CdHg7Te8 [Cm] was studied in DFT-r2SCAN, where its length of lattice vector a equals 8.048 Å, its lattice parameter b equals 4.648 Å and its lattice parameter c equals 30.48 Å.
The (101) surface of TiNb4Ge3 [I4/mcm] (9.0 Å film) was studied in DFT-PBEsol, where its work function φ equals 4.15 eV.
Within DFT-PBEsol, Pt3Rh2V3 [Pm] is found to have a DOS near E_F (about ±0.4 eV) of 0.981 states/eV per atom and a ΔE_mix vs. Amm2 V3Rh5 and Amm2 V3Pt5 of -36.82 meV per atom.
Within DFT-r2SCAN, a neutral Sc monovacancy (12-fold site) in Co12Sc2P7 [P-6] (42-atom supercell) is found to have a total spin magnetic moment of the cell of 9.759 Bohr magnetons and a largest on-site spin moment of 1.128 Bohr magnetons.
Within r²SCAN+D3(BJ), GaIn3Se3S [R3m] is found to have a calculated largest energy gap near the Fermi level of 0.908 eV and a calculated energy gap between occupied and unoccupied states of 0.908 eV.
PdRb2Cl4F2 [C2/m] was studied in DFT-r2SCAN, where its calculated largest energy gap near the Fermi level equals 1.521 eV and its calculated energy gap between occupied and unoccupied states equals 1.521 eV.
Within DFT-r2SCAN, Cd substituting for Cu (site 2 of 2) in Rb2Cu2TiTe4 [C222] (1 in 8) is found to have a total spin magnetic moment of the cell of 1 Bohr magnetons and a largest on-site spin moment of 0.503 Bohr magnetons.
Within vdW-DF-C09, a neutral O monovacancy (site 3 of 4) in Nb2ZrMgO8 [P2] (48-atom supercell, elemental reference states) (remark: doubtful: it includes the strain energy of another functional's geometry) is found to have a formation enthalpy of 7.14 eV.
Cd3Mg2STe4(1 0 0) [Imm2] (slab thickness = 4.5 Å) was studied in DFT-HSE06, where its calculated band gap E_g equals 3.25 eV.
Within DFT-r2SCAN, In2V3HfC2(11-20) [P3m1] (slab thickness = 4.6 Å) is found to have a mean nearest-neighbour (NN) spacing of 2.184 Å, a separation of the film's two opposite outermost atomic planes of 3.327 Å and a minimum interatomic distance of 1.891 Å.
BN [P-6m2] was studied in r²SCAN+rVV10, where its length of lattice vector a equals 2.502 Å, its lattice parameter c equals 6.449 Å, its volumetric mass density equals 2.357 g cm⁻³, its mean nearest-neighbour (NN) spacing equals 1.445 Å and its mean nearest-neighbour (NN) distance of boron for a coordination number of 3 equals 1.445 Å. In the lab, BN (P-6m2) shows a = 2.504, c = 6.674 Å (α-BN, graphite type). In the lab, BN (amorphous) shows a density of 2.28 g/cm³.
Within r²SCAN+SOC, Al3AgTi2(0 1 0) [Cmmm] (slab thickness = 6.2 Å) is found to have a specific surface energy of 2.00 J m-2.
A (001)-oriented film of Cu5Ag4 (roughly 12 Å in thickness, a {531} face of the cubic parent, outermost silver substituted with platinum) was studied in DFT-r2SCAN, where its work function φ equals 4.81 eV.
Within DFT-HSE06, W5V4(0 0 1) [C2/m] (slab thickness = 6.5 Å) is found to have a DOS near E_F (about ±0.2 eV) of 0.650 states/eV per atom.
NbTiHfN3(11-20) [P3m1] (slab thickness = 4.6 Å) was studied in DFT-r2SCAN, where its work function φ equals 3.46 eV.
Within DFT-r2SCAN, a neutral Cu interstitial in RuPt2CuAl2 [P-4m2] (24-atom cell) is found to have a DOS near E_F (about ±0.4 eV) of 0.609 states/eV per atom.
In2AgSc3(1 1 0) [P4/mmm] (slab thickness = 7.1 Å) was studied in DFT-HSE06 (remark: doubtful), where its DOS near E_F (about ±0.2 eV) equals 0.574 states/eV per atom.
Hf3Ti2Ge3 [P63/mcm] was studied in DFT-r2SCAN, where its DOS near E_F (about ±0.4 eV) equals 0.514 states/eV per atom.
Within DFT-r2SCAN, Nb2SrBa2O8 [R-3m] is found to have a heat of formation of -3.19 eV per atom.
Within EAM (force field), Cu4Al3 [R3m] is found to have a c44 of 53.65 GPa, a VRH Poisson's ratio of 0.333, a longitudinal sound velocity v_l (polycrystalline) of 6.099 km s⁻¹, a speed of sound (shear waves, polycrystal) of 3.052 km s⁻¹ and a Debye temperature from elastic wave velocities of 432.8 K.
Within EAM (force field), Pt3Al [Pm-3m] is found to have a bulk modulus B of 245 GPa.
Within DFT-PBEsol, a neutral Al monovacancy (next to 6 Al, 4 Ni and 4 Pt) in Al6CuNi2Pt3 [Cmmm] (24-atom supercell) is found to have a DOS near E_F (about ±0.4 eV) of 0.380 states/eV per atom.
A neutral O monovacancy (site 2 of 2) in Hf3La2O9 [I23] (28-atom supercell, elemental reference states) was studied in DFT-PBEsol, where its formation enthalpy equals 5.66 eV.
The (001) surface of TaRu2 [I41/amd] (12.0 Å film) was studied in HSEsol, where its calculated band gap E_g equals 0.00 eV.
Within DFT-r2SCAN, Ni-site Co in Ni2Ba3O6 [I4/mmm] (1 of 8 replaced) is found to have a length of lattice vector a of 3.912 Å, a lattice parameter c of 21.57 Å, an average distance from the impurity site to the 5 nearest atoms of 1.893 Å and a ΔV_atom/V_atom of 0.559 %.
A neutral Zn monovacancy (site 2 of 6) in Zn8SeTe7 [Cm] (32-atom supercell, elemental reference states) was studied in DFT-r2SCAN (remark: doubtful), where its formation enthalpy equals 2.53 eV.
Within MVS, Ti3Te4 [C2/m] is found to have a calculated band gap E_g of 0.00 eV.
Within vdW-DF2, a neutral O interstitial in Ga3Al2B3P8 [P222] (32-atom cell, from the pure elements) (remark: doubtful: it includes the strain energy of another functional's geometry) is found to have a formation enthalpy of -1.84 eV.
A neutral Fe vacancy (site 3 of 3) in Fe5Rh [P-3m1] (36-atom cell, Fe-rich) was studied in PET-OMat-S (machine-learned potential), where its formation enthalpy equals 1.90 eV.
W-site Bi (next to 1 C and 5 N) in W3NbCN3 [Cm] (1 of 9 replaced) was studied in DFT-r2SCAN, where its length of lattice vector a equals 5.795 Å, its lattice parameter b equals 5.876 Å, its lattice parameter c equals 5.870 Å, its average distance from the impurity site to the 6 nearest atoms equals 2.432 Å and its ΔV_atom/V_atom equals 4.710 %.
A (100)-oriented film of MgCaSb2 (~9 Å slab cut parallel to {100} of the tetragonal parent structure, with Cd occupying the outermost Mg sites) was studied in DFT-PBEsol, where its IP equals 3.96 eV.
Within DFT (LDA), ZnCdSiGeAs4 [I-4] is found to have a speed of sound (shear waves, polycrystal) of 2.622 km s⁻¹ and a Debye temperature from elastic wave velocities of 306.3 K.